First-principles data

gaseous Te(NMe2) (name: (dimethylamido)tellurium) was studied in binary-encounter-Bethe (BEB) theory on G0W0 levels//ωB97X-D3(BJ) (remark: not checked against measurements), where its σ_ion (total, electron impact, 50 eV) equals 14.1 Å², its σ_ion (total, electron impact, 70 eV) equals 14.3 Å², its σ_ion (total, electron impact, 100 eV) equals 13.4 Å², its σ_ion (total, electron impact, 200 eV) equals 10.2 Å², its σ_ion (total, electron impact, 500 eV) equals 5.77 Å² and its σ_ion (total, electron impact, 1000 eV) equals 3.45 Å². gaseous Cr(CO)5(NH3) (name: amminepentacarbonylchromium) was studied in binary-encounter-Bethe (BEB) theory on Hartree-Fock orbitals with an ωB97M-V threshold (remark: not checked against measurements; its ionization threshold is unsure), where its σ_ion (total, electron impact, 50 eV) equals 17.0 Å², its σ_ion (total, electron impact, 70 eV) equals 19.2 Å², its σ_ion (total, electron impact, 100 eV) equals 19.8 Å², its σ_ion (total, electron impact, 200 eV) equals 17.2 Å², its σ_ion (total, electron impact, 500 eV) equals 10.9 Å² and its σ_ion (total, electron impact, 1000 eV) equals 6.80 Å². Within binary-encounter-Bethe (BEB) theory on G0W0 levels//ωB97X-D3(BJ), gaseous HfCp(OMe)2 (name: (cyclopentadienyl)dimethoxohafnium) (remark: not checked against measurements) is found to have a σ_ion (total, electron impact, 50 eV) of 26.1 Å², a σ_ion (total, electron impact, 70 eV) of 27.4 Å², a σ_ion (total, electron impact, 100 eV) of 26.7 Å², a σ_ion (total, electron impact, 200 eV) of 21.2 Å², a σ_ion (total, electron impact, 500 eV) of 12.5 Å² and a σ_ion (total, electron impact, 1000 eV) of 7.57 Å². Within binary-encounter-Bethe (BEB) theory on G0W0 levels//ωB97X-D3(BJ), gaseous Ru(CO)3(NCMe) (name: (acetonitrile)tricarbonylruthenium) (remark: not checked against measurements) is found to have a σ_ion (total, electron impact, 50 eV) of 21.5 Å², a σ_ion (total, electron impact, 70 eV) of 23.1 Å², a σ_ion (total, electron impact, 100 eV) of 23.0 Å², a σ_ion (total, electron impact, 200 eV) of 18.9 Å², a σ_ion (total, electron impact, 500 eV) of 11.5 Å² and a σ_ion (total, electron impact, 1000 eV) of 7.06 Å².